DFT results

At the r2SCAN+rVV10 level, the (001) Li2C5O5·2H2O surface (space group C2/c, no. 15) shows a surface energy σ of 0.25 J m⁻².
At the r²SCAN level, the (11-26) Ti5Si surface (space group R32, no. 155) shows a surface energy σ of 2.25 J m⁻².
According to r²SCAN, the (112) surface of ZrNiSi (space group Pnma) (no spin) has a surface energy σ of 2.21 J m⁻².
At the r²SCAN level, the (10-10) Ti2Cu2P3 surface (space group P6_3/mmc, no. 194) shows a surface energy σ of 0.97 J m⁻².
According to r²SCAN, the (101) Ba2TaGaAs4 surface (space group I-4, no. 82) (remark: may be polar) has a surface energy σ of 0.49 J m⁻².
According to r²SCAN, the (101) YZn12 surface (space group I4/mmm, no. 139) has a surface energy σ of 1.07 J m⁻².
At the r²SCAN level, the (11-24) CoMoN2 surface (space group P6_3/mmc, no. 194) shows a surface energy σ of 2.18 J m⁻².
At the r²SCAN level, the (210) B2 OsSi surface shows a surface energy σ of 2.24 J m⁻².
At the r²SCAN level, the (001) Co7Ge surface (space group C2/m, no. 12) shows a surface energy σ of 1.59 J m⁻².
At the r²SCAN level, the (11-1) Ba3Sr9Bi4Br12 surface (space group C2, no. 5) shows a surface energy σ of 0.28 J m⁻².
According to r²SCAN, the (103) surface of alpha-MoSi2 (space group I4/mmm) has a surface energy σ of 2.42 J m⁻².
According to r²SCAN, the (212) TaNb surface (space group P4_2/mmc, no. 131) has a surface energy σ of 2.58 J m⁻².
According to PBEsol, the (100) AcNiC2 surface (space group Amm2, no. 38) (NM calculation) has a surface energy σ of 1.41 J m⁻².
At the r²SCAN level, the (118) TbY2Ni6B6C3 surface (space group I4/mmm, no. 139) (NM calculation) shows a surface energy σ of 1.82 J m⁻².
At the r2SCAN+rVV10 level, the (112) Sr4AcAsSe4 surface (space group P4/nmm, no. 129) shows a surface energy σ of 0.66 J m⁻².
According to r²SCAN, the (110) Zn4PS2Br surface (space group I-42m, no. 121) has a surface energy σ of 0.49 J m⁻².
According to r²SCAN, the (100) ScAlO3 surface (space group Pnma, no. 62) has a surface energy σ of 0.66 J m⁻².
At the r²SCAN level, the (110) surface of LiAgCd2Ga2S6 (space group Pc) shows a surface energy σ of 0.47 J m⁻².
At the r²SCAN level, the (100) surface of YZr2O5Cl (space group P21/c) shows a surface energy σ of 0.06 J m⁻².
At the r2SCAN+rVV10 level, the (112) LiBiMgO4 surface (space group P4_122, no. 91) shows a surface energy σ of 1.20 J m⁻².
According to r²SCAN, the (010) surface of TaSbO5 (space group P2/c) has a surface energy σ of 1.27 J m⁻².
At the r²SCAN level, the (221) Ni4GaSi7 surface (space group P-43m, no. 215) (NM calculation) shows a surface energy σ of 1.36 J m⁻².
According to r²SCAN, the (110) Ba2AlNbO6 surface (space group Fm-3m, no. 225) (another cut of the same face) (remark: may be polar) has a surface energy σ of 3.28 J m⁻².
According to r²SCAN, the (010) Na2S2O7 surface (space group P-1, no. 2) has a surface energy σ of 0.20 J m⁻².
According to r²SCAN, the (130) AgTi2O5 surface (space group Cmcm, no. 63) has a surface energy σ of 0.71 J m⁻².
At the r²SCAN level, the (110) Ni2BeAl surface (space group Fm-3m, no. 225) (NM calculation) shows a surface energy σ of 1.99 J m⁻².
According to r²SCAN, the (021) surface of Sr5GaO2 (space group Cmmm) has a surface energy σ of 0.50 J m⁻².
According to r²SCAN, the (150) Sc2PtGe6 surface (space group Cmmm, no. 65) has a surface energy σ of 1.05 J m⁻².
At the r²SCAN level, the (100) surface of AgInGeS4 (space group I-4) shows a surface energy σ of 0.43 J m⁻².
At the r²SCAN level, the (111) FeNi24Ga7 surface (space group Pm-3m, no. 221) shows a surface energy σ of 1.90 J m⁻².
At the r²SCAN level, the (20-21) CaSe surface (space group P6_3/mmc, no. 194) (remark: may be polar) shows a surface energy σ of 0.71 J m⁻².
At the r²SCAN level, the (010) facet of Sc7HfV7O28(CO4) (space group Fmm2, no. 42) shows a surface energy σ of 0.64 J m⁻².